{"formula": "hexafluoroacetylacetone (enol) adsorbed on fluorinated bixbyite In2O3(111), with 3.4 bridging F per nm²", "case": "coverage 0.56 per nm², intact", "xc": "RPBE-D3//r²SCAN+rVV10", "remark": "not checked against measurements; at best metastable, as a reacted form is lower in r2SCAN+rVV10; a bond of the surface opens", "adsorption energy, negative when adsorption is favourable [eV]": -0.48}
{"formula": "amorphous In-Zn oxide (In:Zn = 1:3)", "case": "O atom (neighbours Zn at 1.94 Å (which has 4 O), Zn at 1.99 Å (4 O), Zn at 2.06 Å (4 O), Zn at 2.07 Å (4 O); 3.94 Å from the defect) at an O vacancy (charge 0; the missing O was bonded to 4 Zn; nearest metals Zn at 1.2 Å, Zn at 1.5 Å, Zn at 2.6 Å, Zn at 3.0 Å and Zn at 3.0 Å)", "xc": "LAK ΔSCF on r²SCAN geometries", "remark": "not checked against measurements; a learned potential made the glass; it may ionize in a larger cell; includes a lasting rearrangement of the glass", "ΔEB(O 1s) with respect to the pristine-film O average [eV]": 0.14}